Crystal; Symmetry; Case; Method; Remark; Equilibrium E_a for Ni-vacancy-assisted diffusion from the ground-state site, Ni-rich [eV]; Equilibrium activation energy Q for diffusion via Ni vacancies in the Al-rich limit, measured from its lowest-energy site [eV]
NiAl; Pm-3m; Os impurity, rich limits set by the pure elements or spontaneous vacancies, ignoring other compounds; optB86b-vdW on r2SCAN geometries; the same calculation in r2SCAN missed its lab check; 4.67; 3.61